| crystal | space group | functional | result |
|---|---|---|---|
| orthorhombic K1 P1 S1 Se2 | Immm, No. 71 | r2SCAN+rVV10 shifted to the HSE06 gap | calculated onset above band gap 0.31 eV; onset of direct absorption at 10 per μm 2.98 eV; direct absorption at 589 nm 0.74 per μm; efficiency of an ideal solar cell 0.5 μm thick by direct absorption 18.9 % |
| triclinic Mg1 Nb4 O12 V1 | P1, No. 1 | r2SCAN+U | bulk over shear modulus 2.05; longitudinal sound speed 6.31 km/s; transverse sound speed 3.43 km/s; mean sound speed 3.83 km/s; Debye temperature 494 K; minimum lattice thermal conductivity 1.4 W/(m K) |
| orthorhombic Ca1 In4 Ni2 Sr1 | Amm2, No. 38 | r²SCAN | resistivity times mean free path along worst axis 24.3 ×10⁻¹⁶ Ω m² |
| tetragonal Ag1 Mg2 Sn1 | P4/mmm, No. 123 | r²SCAN | field gradient Vzz (Mg) -0.17 ×10²¹ V/m²; field gradient's asymmetry (Mg) 0.35; quadrupole coupling size (Mg) 0.800 MHz; highest NQR line (Mg) 0.235 MHz; field gradient Vzz (Ag) 1.43 ×10²¹ V/m²; field gradient's asymmetry (Ag) 0.00 |
| rhombohedral Bi1 Mg1 Ni2 O6 | R3, No. 146 | r2SCAN+U | magnetisation 0.33 T; spin polarisation at Fermi level 100 % |
| tetragonal Ga4 In1 Mg5 | P4/mmm, No. 123 | r²SCAN | colour CIELAB (L*) 88; colour CIELAB (a*) 23; colour CIELAB (b*) 3; colour CIELAB (C*) 23 |
| Ra2MgB6O12 | R-3 | r²SCAN | volume 12 Å³/atom |
| tetragonal Ag1 S1 Se1 Sn1 | P4mm, No. 99 | r2SCAN+rVV10 | formation energy -0.3 eV/atom |